First-principles data

Task: estimate the HSE06 hybrid DFT result for HgF [I4/mmm].
Answer: calculated minimum direct energy gap 3.67 eV